Simulation summary

At the DFT-r2SCAN level, LaPtInH2 (space group P63/mmc) shows a D_calc of 9.35 g/cc, a formation energy ΔEcp relative to the most competing phases of 0 meV/atom, a crystal binding energy relative to isolated atoms of 4.10 eV per atom and a density of states at the Fermi level of 0.51 per eV per atom.
According to r2SCAN+rVV10, ZrO2 (space group P42/nmc) has a D_calc of 6.09 g/cc, a formation energy ΔEcp relative to the most competing phases of 20 meV/atom and a crystal binding energy relative to isolated atoms of 7.67 eV per atom. In the lab, ZrO2 (P42/nmc) shows a density of 6.09 g/cm³ (tetragonal, ceramic, Y2O3-stabilised). In the lab, ZrO2 (phase not stated) shows a cohesive energy of 7.573 eV per atom (heats of formation).
At the r2SCAN+rVV10 level, BiScTe3 (space group Pnma) shows a D_calc of 6.42 g/cc, a formation energy ΔEcp relative to the most competing phases of 34 meV/atom and a crystal binding energy relative to isolated atoms of 3.68 eV per atom.
According to DFT-r2SCAN, YThIr2 (space group Amm2) has a D_calc of 13.17 g/cc, a formation energy ΔEcp relative to the most competing phases of 6 meV/atom, a crystal binding energy relative to isolated atoms of 7.05 eV per atom and a density of states at the Fermi level of 0.47 per eV per atom.